DFT results

Ti₃WN₄ in Pm3̄m; r2SCAN; shear modulus: 172 GPa; Young's modulus E: 438 GPa; ν: 0.27; crystallographic density Dx: 8.28 g/cm3; bulk modulus under hydrostatic loading: 322 GPa; elastic anisotropy index Aᵁ: 0.39
SrRh₂Al₅ in Immm; r2SCAN; shear modulus: 40.1 GPa; Young's modulus E: 102 GPa; ν: 0.27; crystallographic density Dx: 4.77 g/cm3; bulk modulus under hydrostatic loading: 73.5 GPa; elastic anisotropy index Aᵁ: 0.40
Sn₄AsTe₂S in P2/m; r²SCAN+rVV10; shear modulus: 26.3 GPa; Young's modulus E: 68.4 GPa; ν: 0.30; crystallographic density Dx: 6.36 g/cm3; bulk modulus under hydrostatic loading: 56.4 GPa; elastic anisotropy index Aᵁ: 1.8
Sr₃Ag₄Sb₄ in Immm; r²SCAN+rVV10; shear modulus: 31.5 GPa; Young's modulus E: 79.9 GPa; ν: 0.27; crystallographic density Dx: 6.88 g/cm3; bulk modulus under hydrostatic loading: 57.1 GPa; elastic anisotropy index Aᵁ: 0.25
Au₂HfAl in P6₃/mmc; r2SCAN; shear modulus: 53.8 GPa; Young's modulus E: 145 GPa; ν: 0.35; crystallographic density Dx: 13.7 g/cm3; bulk modulus under hydrostatic loading: 156 GPa; elastic anisotropy index Aᵁ: 0.07
wurtz-kesterite Li₂ZnGeSe₄; r2SCAN; shear modulus: 17.8 GPa; Young's modulus E: 46.1 GPa; ν: 0.29; crystallographic density Dx: 4.14 g/cm3; bulk modulus under hydrostatic loading: 37.2 GPa; elastic anisotropy index Aᵁ: 0.24; vs expt.: density 4.193 g/cm³ (monoclinic, calculated from X-ray cell)
Y₄Ru₂Au in R3̄m; r2SCAN; shear modulus: 31.1 GPa; Young's modulus E: 83.6 GPa; ν: 0.35; crystallographic density Dx: 7.79 g/cm3; bulk modulus under hydrostatic loading: 90.1 GPa; elastic anisotropy index Aᵁ: 1.1
Ta3Fe8In in P3m1; r2SCAN; shear modulus: 90.8 GPa; Young's modulus E: 232 GPa; ν: 0.28; crystallographic density Dx: 11.2 g/cm3; bulk modulus under hydrostatic loading: 175 GPa; elastic anisotropy index Aᵁ: 0.16
La₂MnSi₂ in C2/m; r2SCAN; shear modulus: 44.4 GPa; Young's modulus E: 108 GPa; ν: 0.22; crystallographic density Dx: 5.41 g/cm3; bulk modulus under hydrostatic loading: 63.6 GPa; elastic anisotropy index Aᵁ: 0.59
Zr₃NbC₄ in Cmmm; r2SCAN; shear modulus: 191 GPa; Young's modulus E: 456 GPa; ν: 0.20; crystallographic density Dx: 6.86 g/cm3; bulk modulus under hydrostatic loading: 251 GPa; elastic anisotropy index Aᵁ: 0.02
Ca2NiAl4Si2 in I4/mmm; r2SCAN; shear modulus: 54.2 GPa; Young's modulus E: 131 GPa; ν: 0.21; crystallographic density Dx: 3.00 g/cm3; bulk modulus under hydrostatic loading: 75.6 GPa; elastic anisotropy index Aᵁ: 0.05
Sc₂CrSi₂ in C2/m; r2SCAN; shear modulus: 68.1 GPa; Young's modulus E: 167 GPa; ν: 0.22; crystallographic density Dx: 3.75 g/cm3; bulk modulus under hydrostatic loading: 100 GPa; elastic anisotropy index Aᵁ: 0.33
FeCu3Al6 in P3m1; r2SCAN; shear modulus: 83.0 GPa; Young's modulus E: 201 GPa; ν: 0.21; crystallographic density Dx: 4.72 g/cm3; bulk modulus under hydrostatic loading: 116 GPa; elastic anisotropy index Aᵁ: 0.18
Ti₃Nb₃Ge₄ in Amm2; r2SCAN; shear modulus: 95.5 GPa; Young's modulus E: 240 GPa; ν: 0.26; crystallographic density Dx: 7.26 g/cm3; bulk modulus under hydrostatic loading: 163 GPa; elastic anisotropy index Aᵁ: 0.12
C₁₀H₁₄CdN₄O₄ in P1̄; r²SCAN+rVV10; shear modulus: 5.1 GPa; Young's modulus E: 13.7 GPa; ν: 0.34; crystallographic density Dx: 1.98 g/cm3; bulk modulus under hydrostatic loading: 12.2 GPa; elastic anisotropy index Aᵁ: 10
TiVPtZn in F4̄3m; r2SCAN; shear modulus: 92.4 GPa; Young's modulus E: 236 GPa; ν: 0.27; crystallographic density Dx: 10.2 g/cm3; bulk modulus under hydrostatic loading: 174 GPa; elastic anisotropy index Aᵁ: 1.0